aqueous hydrolysis of the Si-N bond of Si(OSiH3)2(OH)-NHSiH3 (SiON cluster model) assisted by H3PO4, 3 extra explicit H2O, [etchant] = 1 M, associative pathway | ωB97M-V/SMD//B3LYP-D4 (remark: this method missed its lab check) | electronic energy of the product complex relative to the separated reactants -101.1 kJ/mol
gaseous Rh(MeCp), name: (methylcyclopentadienyl)rhodium | binary-encounter-Bethe (BEB) theory on Hartree-Fock orbitals with an ωB97M-V threshold (remark: not checked against measurements; Hartree-Fock's electronic state may differ from DFT's) | electron-impact ionization rate coefficient (Maxwellian electrons, kT = 2 eV) 1.5e-15 m³/s | electron-impact ionization rate coefficient (Maxwellian electrons, kT = 3 eV) 7.8e-15 m³/s | electron-impact ionization rate coefficient (Maxwellian electrons, kT = 5 eV) 3.7e-14 m³/s | electron-impact ionization rate coefficient (Maxwellian electrons, kT = 10 eV) 1.6e-13 m³/s
interstitial Mg atom in organosilicate glass (SiCOH) with 25% CH2 bridges, q = +1, midgap Fermi level, mean over the most stable site in each supercell | r2SCAN+rVV10 on r2SCAN geometries (remark: not checked against measurements; the glass is a bond-switching model) | solution energy (against bulk Mg) 1.04 eV | solution energy (against a free Mg atom) -0.78 eV
Hf0.5Zr0.5O2 (polar orthorhombic Pca2₁) doped with Yb on 12.5% of the cation sublattice and charge-balanced by vacancies on 3.12% of O sites, stress-free, one Hf14Zr14Yb4O62 SQS, monodomain, 1 = long axis, 3 = polarization direction with fluorite as the nonpolar reference | r2SCAN+rVV10 (remark: not checked against measurements) | elastic constant C44 74 GPa | elastic constant C55 64 GPa | elastic constant C66 100 GPa
TiCl4 on bare C-type (bixbyite) In2O3(111), coverage 0.56 per nm², reacted: split into TiCl3 (on In and O) and Cl (on In), 1 Ti-Cl bond opened | r2SCAN+rVV10 (remark: not checked against measurements; other products may be lower) | reactive adsorption energy from the gas (negative if exothermic) -3.20 eV
isolated neutral Cs–Au atom pair, lowest-lying state found, unrestricted orbitals | scalar-relativistic r2SCAN | net number of unpaired spins (0.9 Å apart) 0.00 | net number of unpaired spins (1 Å apart) 0.00 | net number of unpaired spins (1.1 Å apart) 0.00 | net number of unpaired spins (1.2 Å apart) 0.00 | net number of unpaired spins (1.3 Å apart) 0.00 | net number of unpaired spins (1.4 Å apart) 0.00
the reaction CH3CH(CH2)NC(CH2)N* → CH3C(CH2)NC(CH2)N* + H* on Ni/Si-terminated NiSi(111) | r2SCAN+rVV10//rev-vdW-DF2 (remark: the same calculation in rev-vdW-DF2 missed its lab check; a much lower path may exist) | activation barrier from the adsorbed reactant 1.43 eV
a (100) superlattice of rutile TiO2 and GeO2, 1 and 1 cation planes in turn, stress-free, space group Cmmm, the ideal rutile cell's axes | PBEsol on r2SCAN+rVV10 geometries (remark: this method missed its lab check) | optical permittivity along a 5.53 | optical permittivity along b 5.53 | optical permittivity along c 6.76
Co(0001), with a full layer of H in fcc hollows, reaction H2 → H* + H*, 0.84 nm² cell | r2SCAN+rVV10 | H-H distance at the transition state (a bond that the reaction breaks) 1.48 Å | lower bound on the transition state's imaginary frequency 573 cm-1 | zero-point correction to the transition-state energy (relative to the separated reactants) 0.07 eV
Hf(MeCp)2Me(OMe) adsorbed on amorphous Al2O3 with 7.2 OH per nm², associative (non-dissociative) adsorption at 0.45 nm⁻² | ωB97M-V//r2SCAN+rVV10 (remark: not checked against measurements; one small patch, and a learned potential made the glass; the surface is metastable, as it has a lower form; a bond of the surface opens) | adsorption energy (negative if bound) -1.68 eV
α-cristobalite SiO2(101) with 4.9 single silanols per nm², C atom (in C9H24HfN3O3; bonded to H, N, C and O) of the adsorbed product of the step O-Hf(NEtMe)3* + O3 → O-Hf(NEtMe)2(NMeCHMe-OOOH)* (earlier: Hf(NEtMe)4 binds at O-H and loses NEtMe as HNEtMe), coverage 0.61 per nm² | HSE06 ΔSCF on r2SCAN+rVV10 geometries (remark: its lab check passed, but had no case like this; the product may have lower forms) | core-level C 1s binding energy (from the vacuum level of the adsorbate-free surface, calibrated to one measured line) 292.55 eV
gaseous CoBr(CO), name: bromo(carbonyl)cobalt | binary-encounter-Bethe (BEB) theory on Hartree-Fock orbitals with an ωB97M-V threshold (remark: not checked against measurements; Hartree-Fock's electronic state may differ from DFT's) | total electron-impact ionization cross section at 70 eV 9.65 Å² | total electron-impact ionization cross section at 100 eV 9.58 Å² | total electron-impact ionization cross section at 200 eV 8.05 Å² | total electron-impact ionization cross section at 500 eV 5.07 Å² | total electron-impact ionization cross section at 1000 eV 3.19 Å²
aqueous cleavage of the Si-O bond of Si(CH3)-O at a corner of the cage Si4O6, whose other corners bear H (a cluster model of a low-k organosilicate) by OH⁻, 3 extra explicit H2O, [etchant] = 1 M, associative pathway | LC-ωPBE-D3(BJ)/SMD//B3LYP-D4 (remark: this method missed its lab check; the change with temperature is unreliable) | log10 of the Eyring rate per bond in s⁻¹ (80 °C, 1 mol/L of etchant) 2.8
Mg/Ge co-substituted wurtzite GaN with cation-site fractions of 4.17% Mg and 4.17% Ge, unstressed single-domain crystal, disorder represented by a single Ga44Mg2Ge2N48 quasirandom cell | DFT-HSE06 (remark: not checked against measurements) | elastic constant C11 360 GPa | elastic constant C12 131 GPa | elastic constant C13 96 GPa | elastic constant C33 390 GPa | elastic constant C44 98 GPa
CH3N(CH2)CH3(ads) → CH3N(CH)CH3(ads) + H(ads) on the Ru(0001) surface | rev-vdW-DF2 | C-H distance in the transition state (breaking bond) 1.61 Å | magnitude of the transition state's imaginary frequency (rigid slab) 840 cm-1 | net Bader charge on the adsorbate in the transition state -0.28 e | zero-point correction to the forward barrier -0.12 eV
gas-phase reaction Sn(NMe2)2(OiPr)2 → Sn(NMe2)2(OiPr) + OiPr | a collision-limit estimate on ωB97M-V//PBE0-D3(BJ) (remark: not checked against measurements) | log10 of an upper bound on the high-pressure rate constant in s⁻¹ (200 °C) -15.0 | log10 of an upper bound on the high-pressure rate constant in s⁻¹ (300 °C) -8.7 | log10 of an upper bound on the high-pressure rate constant in s⁻¹ (400 °C) -4.3
amorphous indium gallium zinc oxide with an atomic ratio of In:Ga:Zn = 3:1:2, Ga atom (bonded to 4 O; 3.68 Å from the defect) at an O vacancy holding one H (charge -1; as H on metal; the missing O was bonded to 2 In and 1 Ga; nearest metals Ga at 1.8 Å, In at 2.2 Å, In at 2.4 Å, Ga at 3.4 Å and Zn at 3.5 Å) | HSE06 on r2SCAN geometries (remark: such values missed their lab check; a learned potential made the glass; it may ionize in a larger cell; metals trap two of the electrons, and in HSE06 such forms are almost never as stable as charge +1) | quadrupole coupling C_Q of ⁷¹Ga -15.2 MHz
elementary step H2* → 2H* on the Mo(110) surface | RPBE//rev-vdW-DF2 (remark: not checked against measurements) | reaction energy (each species adsorbed separately) -0.95 eV
clean Cu(111), C atom (in CH3; bonded to 3 H, and to 3 Cu of the surface) of the adsorbed product of the step SiMe3* → SiMe2* + Me* (earlier: SiMe3(NMe2) dissociates at its bond to NMe2), θ = 1.14 nm⁻² | r2SCAN on r2SCAN+rVV10 geometries (remark: the product may have lower forms) | Bader charge of C (ground state) -0.48 e | Bader charge of C (with the core hole, counting its charge) -1.20 e | adsorbate's gain of Bader electrons with the core hole (which overstates the charge transfer) 0.70
amorphous Si3N4 with 4.3 NH2 and 4.3 NH per nm², reaction N-H* + BuCHCH2 → N-(BuCHCH2·H)* (BuCHCH2 = 1-hexene), 1.16 nm² cell, gas at 10 Pa | transition-state theory on rev-vdW-DF2//r2SCAN+rVV10 (remark: this method missed its lab check on sticking probabilities; its edge-sharing tetrahedra may be unusually reactive; one patch of a glass that a learned potential made; the slab has a lower form) | log10 of the net rate per site in s⁻¹, ignoring competing reactions (150 °C) -18.2 | log10 of the net rate per site in s⁻¹, ignoring competing reactions (250 °C) -15.1 | log10 of the net rate per site in s⁻¹, ignoring competing reactions (350 °C) -13.0 | log10 of the net rate per site in s⁻¹, ignoring competing reactions (450 °C) -11.5
gas-phase dissociation BMe2(OAc)⁺ → BMe2 + OAc⁺ (rearranged) | ωB97M-V//ωB97X-D3(BJ) (remark: not checked against measurements) | dissociation energy at 0 K 4.00 eV
the gas-phase dissociative ionization e⁻ + GaMe(OMe) → Ga(OMe) + CH3⁺ + 2 e⁻ | B2GP-PLYP-D3(BJ)//ωB97X-D3(BJ) (remark: not checked against measurements) | thermochemical threshold energy at 0 K 10.64 eV
hydroxylated m-ZrO2(-111) with 4.5 bridging OH/nm², band of the skeletal bend at Zr bonded to seven O (mixed with the skeletal bend at Mo bonded to Cl and four O; 3 modes per cell) at the reacting site after the step O-H* + MoO2Cl2 → O-MoO2Cl* + HCl, in-plane cell area of 1.3 nm² | DFT-PBEsol (remark: such values missed their lab check in r2SCAN+rVV10; the product may have lower forms; less sure, as it couples to atoms that were held) | harmonic wavenumber (intensity-weighted mean) 492 cm-1
gaseous IrFCl, name: chlorofluoroiridium | ωB97X-D3(BJ) | harmonic wavenumber (mode 1 of 4 in ascending order) 104 cm-1 | harmonic wavenumber (mode 2 of 4 in ascending order) 105 cm-1 | harmonic wavenumber (mode 3 of 4 in ascending order) 434 cm-1 | harmonic wavenumber (mode 4 of 4 in ascending order) 660 cm-1
interstitial H near the interface of GeO2 on Ge(001), 1.7 Å into the amorphous GeO2 from interface 1, bonded to 1 O at charge +1, bonded to 1 H at charge -1 | DFT-HSE06 (remark: one site in one model; a metastable level; its rebonding leaves an atom further out short of a bond; the defect moves or rebonds away from this site; the H stays a proton, with its electrons on the stack's own atoms; its depth differs with its charge; this method missed its lab check) | transition level above valence band of Ge (0/-1) 0.16 eV | transition level below conduction band of Ge (0/-1) 0.50 eV | transition level above valence band of amorphous GeO2 (0/-1) 3.67 eV | transition level below conduction band of amorphous GeO2 (0/-1) 1.52 eV
amorphous ternary oxide containing indium and zinc in a mole ratio of 1 to 5, H atom (neighbours Zn at 1.81 Å (which has 4 O), In at 2.05 Å (5 O); nearest O at 2.29 and 2.46 Å) with the most spin in its sphere at interstitial H (charge 0; as H on metal; nearest metals Zn at 1.8 Å, In at 2.0 Å, Zn at 2.8 Å, Zn at 2.9 Å and Zn at 3.0 Å) | DFT-r2SCAN (remark: a learned potential made the glass; the structure isn't a minimum in HSE06; this form is never the stable one in HSE06) | net s spin on the atom (in its PAW sphere) 0.218 electrons
the gas-phase dissociative electron attachment e⁻ + CoF2(OH) → CoF2⁻ + OH | r2SCAN-D4//ωB97X-D3(BJ) (remark: not checked against measurements) | thermochemical threshold energy at 0 K 0.62 eV
amorphous In-Ga oxide (In:Ga = 1:2), In atom (bonded to 6 O; to 5 O without the defect; 3.79 Å from the defect) at interstitial H (charge -1; as H on metal; nearest metals Ga at 1.5 Å, Ga at 2.2 Å, Ga at 2.8 Å, Ga at 3.1 Å and Ga at 3.7 Å) | DFT-r2SCAN (remark: such values missed their lab check, which had only other elements; a learned potential made the glass; usually not the lowest form at this charge; includes a lasting rearrangement of the glass) | quadrupole coupling C_Q of ¹¹⁵In -226 MHz | field-gradient asymmetry η 0.44
H-covered Si(001)-(2×1) with rebonded SB step edges, apart from the reacting sites, reaction PH3(g) → PH2* + H* (dissociative adsorption) at two neighbouring rebonded atoms at a step's foot (bare Ge and bare Ge), A = 4.73 nm² per surface cell | rev-vdW-DF2//r2SCAN+rVV10 (remark: not checked against measurements) | adsorption energy before reaction (negative if bound) -1.00 eV | reaction energy (from the separated reactants to the product) -1.85 eV
Cl-atom loss on electron ionization of gaseous MoFCl4 (products: MoFCl3⁺ + Cl + 2 e⁻) | B2GP-PLYP-D3(BJ)//ωB97X-D3(BJ) (remark: not checked against measurements) | thermochemical threshold energy at 0 K 11.00 eV
zincblende aluminium arsenide (F-43m), vacant Al site, charge -3, atom: As with 3 Al at 2.40 to 2.41 Å, 2.2 Å from the defect | PBEsol ΔSCF on r2SCAN geometries (remark: such values missed their lab check) | core-level As 3d binding-energy shift (relative to the perfect crystal) -1.61 eV
amorphous indium gallium zinc oxide with an atomic ratio of In:Ga:Zn = 1:3:6, Ga atom (bonded to 4 O; to 5 O without the defect; 2.31 Å from the defect) at an O vacancy holding one H (charge +1; as H on metal; the missing O was bonded to 2 Ga and 1 Zn; nearest metals Ga at 1.8 Å, Zn at 2.3 Å, Ga at 2.3 Å, Zn at 3.1 Å and Ga at 3.1 Å) | DFT-r2SCAN (remark: such values missed their lab check; a learned potential made the glass) | quadrupole coupling C_Q of ⁷¹Ga 23.0 MHz | field-gradient asymmetry η 0.85